Formula, Space group, Case, Method, Remark, Result
H2FePO5, C2/c, -, PBEsol+U, not the ground state, largest single-site spin moment (m_max) 4.348 μB
CaIn2SnO6, "R3, #146", "neutral V_In defect (site 1 of 2), calculated in a cell of 30 atoms", GGA-PBEsol, "doubtful: the cell, or its vacuum, may be too small for this result", largest single-site spin moment (m_max) 0.681 μB
UVMoO6, "Cm, #8", -, GGA-PBEsol, -, largest single-site spin moment (m_max) 1.662 μB
perovskite InCrO3, -, "(001)-oriented surface, 7.7-Å-thick slab", HLE17, not the ground state, largest single-site spin moment (m_max) 3.019 μB
FeBi2O6, "P4_2/mnm, #136", -, HISS, -, largest single-site spin moment (m_max) 2.152 μB
BeH2O2, "P2_12_12_1, #19", "P_O defect (site 2 of 2), site fraction 1/16", r2SCAN+D3(BJ)-ATM, doubtful: the result may have an error that comes from the set-up or the analysis, largest single-site spin moment (m_max) 0.114 μB
PVS4, "C2/m, #12", "isolated sheet, 1 layer thick", r2SCAN+D3(BJ), -, largest single-site spin moment (m_max) 1.800 μB
BaMnPtO6, "P312, #149", "(11-20)-oriented surface, 5.1-Å-thick slab", BLYP, -, largest single-site spin moment (m_max) 1.456 μB
Cs2RbFeF6, "Fm-3m, #225", -, GGA-PBEsol, -, largest single-site spin moment (m_max) 4.041 μB
MnCr2GeSe6, "R3, #146", -, HSE, -, largest single-site spin moment (m_max) 4.401 μB
post-perovskite magnesium metagermanate, "Cmcm, #63", "Mo_Ge defect, site fraction 1/6", HISS, "doubtful: differences from other cells or methods may come from unequal k-meshes, smearings or other settings", largest single-site spin moment (m_max) 1.260 μB
Cs6OTe2, P-3, "I substituting for Te, 1 in 6", MVS, -, largest single-site spin moment (m_max) 0.009 μB
La2ScFeO6, "P-1, #2", -, GGA-PBEsol, not the ground state, largest single-site spin moment (m_max) 3.885 μB
K4MnBr6, "R-3c, #167", -, r2SCAN+rVV10, -, largest single-site spin moment (m_max) 4.633 μB
H3CuZnO3Cl, "P2_1/m, #11", -, GGA-PBEsol, -, largest single-site spin moment (m_max) 0.626 μB
andalusite (Al2SiO5), -, "Sb_Si defect, site fraction 1/4", AM05, "doubtful: differences from other cells or methods may come from unequal k-meshes, smearings or other settings", largest single-site spin moment (m_max) 0.211 μB
melilite-type Sr2CuSi2O7, -, -, r2SCAN0, -, largest single-site spin moment (m_max) 0.825 μB
KLiMnCl6, "P312, #149", -, HSE12s, -, largest single-site spin moment (m_max) 3.554 μB
ErH3O3, "P6_3/m, #176", "(0001)-oriented surface, 7.0-Å-thick slab", GGA-PBEsol, not the ground state, largest single-site spin moment (m_max) 2.893 μB
MgVN2, "R-3m, #166", "(10-10)-oriented surface, 6.7-Å-thick slab", mBEEF, -, largest single-site spin moment (m_max) 1.683 μB
VGeSb, P4/nmm, "(100) surface, 3.6 Å film", r2SCAN+SOC, -, largest single-site spin moment (m_max) 2.008 μB; magnitude of the largest atomic orbital magnetic moment 0.025 μB
ZrTiSnS6, -, "Br_S defect (site 1 of 2) in a sheet, site fraction 1/24", DFT-LDA, -, largest single-site spin moment (m_max) 0.143 μB
EuAgSeF, P4/nmm, "(100) surface, 10.2 Å film", HISS, -, largest single-site spin moment (m_max) 6.864 μB
RbLiRuF6, "P312, #149", "(11-20)-oriented surface, 7.9-Å-thick slab", r2SCAN+rVV10, -, largest single-site spin moment (m_max) 2.393 μB
HfZrVTe4Se2, "P1, #1", -, HISS, -, largest single-site spin moment (m_max) 2.023 μB
NiRhF6, "R-3, #148", "O_F defect, O doping level: 4.17%", optB88-vdW, -, largest single-site spin moment (m_max) 1.704 μB
PuI3, Cmcm, -, optPBE-vdW, -, largest single-site spin moment (m_max) 5.139 μB
Co3NiCu2, P-6m2, "(11-20) surface, 6.2 Å film", HSE, "doubtful: the run may have ended in a false, metastable or unconverged electronic or spin state", largest single-site spin moment (m_max) 2.118 μB
Cr2NbMoN4, "P3m1, #156", "neutral N_i defect, calculated in a cell of 32 atoms", HSE, doubtful, largest single-site spin moment (m_max) 2.775 μB
K2MnHgCl6, "P-1, #2", "(110)-oriented surface, 7.2-Å-thick slab", GAM, not the ground state, largest single-site spin moment (m_max) 4.483 μB
PbMnBr4, "P2/m, #10", "isolated sheet, 3-layer slab", HLE16, -, largest single-site spin moment (m_max) 4.653 μB
ordered Sn0.5Ge0.5Si2N4, "I-4, #82", "neutral V_Sn defect, calculated in a cell of 56 atoms", GGA-PBEsol, doubtful: two programs disagree under PBEsol, largest single-site spin moment (m_max) 0.449 μB